compound, system, method, remark, result
"NH2/NH-terminated β-Si3N4(0001) (6.0 NH2 nm⁻², 6.0 NH nm⁻²)", "band of the scissor of NH2 bonded to Si (2 modes per cell) at the reacting site after the step N-H* + Si(nPr)Cl3 → N-Si(nPr)Cl2* + HCl, in-plane cell area of 1.5 nm²", r²SCAN+rVV10, such values missed their lab check in r2SCAN+rVV10; the product may have lower forms, harmonic vibrational frequency of the band's lowest mode 1528 1/cm; harmonic wavenumber of the highest mode in the band 1533 1/cm
α-cristobalite SiO2(101) with 4.9 single silanols per nm², "band of the antisymmetric C-H stretch of CH3 bonded to C (2 modes per cell) at the reacting site after the step O-H* + Si(nPr)(OMe)3 → O-Si(nPr)(OMe)2* + MeOH, 1.6 nm² cell", r²SCAN+rVV10, such values missed their lab check in r2SCAN+rVV10; the product may have lower forms, harmonic vibrational frequency of the band's lowest mode 3080 1/cm; harmonic wavenumber of the highest mode in the band 3098 1/cm; harmonic vibrational wavenumber for light polarised along the surface normal 3082 1/cm; harmonic vibrational frequency (E ∥ surface) 3094 1/cm